Q: What does r²SCAN+rVV10 give for Pt2B in P-3m1, #164?
A: The G-modulus is 56 GPa and the Young's modulus of elasticity is 156 GPa.